Calculated properties

1. gas-phase dissociative electron attachment e⁻ + Mo(NtBu)(NH2)2 → Mo(NH2)2⁻ + NtBu: ωB97M-V//ωB97X-D3(BJ) (remark: not checked against measurements; a ground state's spin is unsure) thermochemical threshold energy at 0 K 3.91 eV
2. the gas-phase dissociative ionization e⁻ + Ga(EtCp) → Ga⁺ + EtCp + 2 e⁻: PBE0-D3(BJ)//ωB97X-D3(BJ) (remark: not checked against measurements) thermochemical threshold energy at 0 K 9.53 eV
3. gas-phase dissociative ionization e⁻ + InMe2(OtBu) → InMe2 + OtBu⁺ (rearranged) + 2 e⁻: PBE0-D3(BJ)//ωB97X-D3(BJ) (remark: not checked against measurements) thermochemical threshold energy at 0 K 9.19 eV
4. gas-phase dissociative ionization e⁻ + InH2(iPr) → InH(iPr)⁺ + H + 2 e⁻: PBE0-D3(BJ)//ωB97X-D3(BJ) (remark: not checked against measurements) thermochemical threshold energy at 0 K 8.87 eV
5. the gas-phase dissociative ionization e⁻ + BMe(OMe) → BMe⁺ + OCH3 + 2 e⁻: PBE0-D3(BJ)//ωB97X-D3(BJ) (remark: not checked against measurements) thermochemical threshold energy at 0 K 13.33 eV
6. gas-phase dissociative electron attachment e⁻ + Si(allyl)F3 → Si(allyl)F2⁻ (rearranged) + F: ωB97M-V//ωB97X-D3(BJ) (remark: not checked against measurements) thermochemical threshold energy at 0 K 5.07 eV
7. gas-phase dissociative electron attachment e⁻ + TiMeF → TiF⁻ + CH3: CCSD(T)//ωB97X-D3(BJ) (remark: not checked against measurements) thermochemical threshold energy at 0 K 1.76 eV
8. gas-phase ion-pair formation e⁻ + Ru(CO)(CNMe) → Ru(CO)⁺ + CNMe⁻ (as loosely held pieces) + e⁻, CNMe: methyl isocyanide: r²SCAN-D4//ωB97X-D3(BJ) (remark: not checked against measurements; a ground state's spin is unsure) thermochemical threshold energy at 0 K 9.95 eV
9. reaction MoO$_2$Cl$_2$(AsH$_3$)(g) + e⁻ → MoOCl$_2$(AsH$_3$)⁺(g) + O⁻(g) + e⁻: ωB97M-V//ωB97X-D3(BJ) (remark: not checked against measurements) thermochemical threshold energy at 0 K 11.37 eV
10. electron-attachment-induced fragmentation of vapor-phase MoFCl$_3$ into MoFCl$_2$⁻ and neutral Cl: PBE0-D3(BJ)//ωB97X-D3(BJ) (remark: not checked against measurements) thermochemical threshold energy at 0 K 1.34 eV
11. reaction IrOBr$_3$(g) + e⁻ → IrBr$_3$⁺(g) + O(g) + 2e⁻: B2GP-PLYP-D3(BJ)//ωB97X-D3(BJ) (remark: not checked against measurements; a ground state's spin is unsure) thermochemical threshold energy at 0 K 13.34 eV
12. gas-phase dissociative ionization e⁻ + nPrSH → CH3CH2CHSH⁺ + H + 2 e⁻, parent molecule: 1-propanethiol: B2GP-PLYP-D3(BJ)//ωB97X-D3(BJ) (remark: not checked against measurements) thermochemical threshold energy at 0 K 10.60 eV
13. process CoOBr(g) + e⁻ → CoBr(g) + O⁺(g) + 2e⁻: r²SCAN-D4//ωB97X-D3(BJ) (remark: not checked against measurements) thermochemical threshold energy at 0 K 18.42 eV
14. reaction SiHFBr(g) + e⁻ → SiHBr⁺(g) + F(g) + 2e⁻: CCSD(T)//ωB97X-D3(BJ) (remark: not checked against measurements) thermochemical threshold energy at 0 K 14.09 eV
15. electron-attachment-induced fragmentation of vapor-phase POI$_2$ into POI⁻ and neutral I: ωB97M-V//ωB97X-D3(BJ) (remark: not checked against measurements) thermochemical threshold energy at 0 K -1.26 eV
16. gas-phase dissociative ionization e⁻ + MoCpBr2 → MoBr2 + Cp⁺ + 2 e⁻: PBE0-D3(BJ)//ωB97X-D3(BJ) (remark: not checked against measurements) thermochemical threshold energy at 0 K 12.04 eV
17. gas-phase dissociative ionization e⁻ + NHiPr → iPr + NH⁺ + 2 e⁻, parent molecule: isopropylaminyl radical: ωB97M-V//ωB97X-D3(BJ) (remark: not checked against measurements; a ground state's spin is unsure) thermochemical threshold energy at 0 K 16.76 eV
18. dissociative attachment process e + H$_2$SO$_4$ → H⁻ + HOSO$_3$ in the gas phase, parent molecule: sulfuric acid: CCSD(T)//ωB97X-D3(BJ) (remark: not checked against measurements) thermochemical threshold energy at 0 K 3.97 eV
19. reaction HNiPr$_2$(g) + e⁻ → (CH$_3$)$_2$CHNHC(CH$_3$)$_2$⁺(g) + H⁻(g) + e⁻, parent molecule: diisopropylamine: B2GP-PLYP-D3(BJ)//ωB97X-D3(BJ) (remark: not checked against measurements) thermochemical threshold energy at 0 K 7.97 eV
20. gas-phase ion-pair formation e⁻ + MoO2Cl(OtBu) → MoO2Cl⁻ + OtBu⁺ (rearranged) + e⁻: PBE0-D3(BJ)//ωB97X-D3(BJ) (remark: not checked against measurements; a ground state's spin is unsure) thermochemical threshold energy at 0 K 7.71 eV
21. dipolar dissociation (DD) of an isolated HfCl$_3$(NC$_4$H$_8$) molecule by electron impact to give HfCl$_3$⁻ and isomerized NC$_4$H$_8$⁺, ligand: pyrrolidino: ωB97M-V//ωB97X-D3(BJ) (remark: not checked against measurements) thermochemical threshold energy at 0 K 8.05 eV
22. dissociative attachment process e + Al(CF$_3$)Cl → Cl⁻ + Al(CF$_3$) in the gas phase: ωB97M-V//ωB97X-D3(BJ) (remark: not checked against measurements) thermochemical threshold energy at 0 K -0.31 eV
23. gas-phase dissociative attachment (e + Ta(OH) → OH + Ta⁻): CCSD(T)//ωB97X-D3(BJ) (remark: not checked against measurements; spin-contaminated; an atom's spin-orbit lowering may be too small) thermochemical threshold energy at 0 K 4.81 eV
24. the gas-phase dissociative ionization e⁻ + RhCp(NCMe) → Rh(NCMe) + Cp⁺ + 2 e⁻, NCMe: acetonitrile: ωB97M-V//ωB97X-D3(BJ) (remark: not checked against measurements) thermochemical threshold energy at 0 K 11.33 eV